When rubidium silver sulfide (Rb₃AgS₂) in R-3c is calculated with r²SCAN+rVV10, the distance to the next valence band is 0.00 eV.
We ran r2SCAN on Hg₂Zn₂O₂(SeO₄)₂·H₂O in Pbcm and found that its distance to the next valence band is 0.00 eV.
When lanthanum silver telluride (La₅AgTe₈) in I-4 is calculated with r²SCAN+rVV10, the distance to the next valence band is 0.00 eV.
When C₉H₁₈Cl₄N₃O₂P₃ in P-1 is calculated with r²SCAN+rVV10, the distance to the next valence band is 0.00 eV.
We ran r2SCAN on silver palladium fluoride (Ag₃PdF₇) in Cm and found that its distance to the next valence band is 0.02 eV.
When CdSnGeO₅ in C2/c is calculated with r2SCAN, the distance to the next valence band is 0.01 eV.
When RbAg₃Cd(CN)₆ in P312 is calculated with r2SCAN, the distance to the next valence band is 0.00 eV.
When strontium cadmium tin chloride (Sr₂CdSnCl₈) in P2/m is calculated with r²SCAN+rVV10, the distance to the next valence band is 1.30 eV.
We ran r2SCAN on dolomite calcium magnesium dicarbonate and found that its distance to the next valence band is 0.01 eV.
When rubidium thallium cerium fluoride (RbTlCeF₆) in P4₂nm is calculated with r2SCAN, the distance to the next valence band is 0.00 eV.
When sodium calcium cerium bromide (Na₂CaCeBr₈) in P2/m is calculated with r²SCAN+rVV10, the distance to the next valence band is 0.28 eV.
When zinc orthoarsenate in P2₁/c is calculated with r2SCAN, the distance to the next valence band is 0.16 eV.
When lithium actinium osmium hydride (LiAcOsH₆) in P-6m2 is calculated with r2SCAN, the distance to the next valence band is 1.03 eV.
We ran r2SCAN on iridium cadmium thallium hydride (IrCdTlH₆) in P312 and found that its distance to the next valence band is 0.25 eV.
We ran r²SCAN+rVV10 on Rb2CaCdBr6 in P21/c and found that its distance to the next valence band is 0.00 eV.
We ran r2SCAN on Be2InO2(PO4) in C2/c and found that its distance to the next valence band is 0.00 eV.
When C11H12N2O9 in P-1 is calculated with r²SCAN+rVV10, the distance to the next valence band is 0.04 eV.
When cesium mercury aluminum bromide (Cs₂HgAlBr₅) in I4mm is calculated with r²SCAN+rVV10, the distance to the next valence band is 0.21 eV.
We ran r²SCAN+rVV10 on Rb₅TaS₄F₂ in Amm2 and found that its distance to the next valence band is 0.05 eV.
When lithium palladium gallium oxide (Li₃PdGa₃O₈) in R-3m is calculated with r2SCAN, the distance to the next valence band is 0.00 eV.
When sodium lead bismuth bromide (NaPb₂BiBr₈) in P2/m is calculated with r²SCAN+rVV10, the distance to the next valence band is 0.33 eV.
We ran r2SCAN on KBiMgF6 in P-31c and found that its distance to the next valence band is 0.00 eV.
When LiMgPSe₄ in I-4 is calculated with r²SCAN+rVV10, the distance to the next valence band is 0.32 eV.
We ran r2SCAN on calcium gallium sulfide in Cccm and found that its distance to the next valence band is 0.00 eV.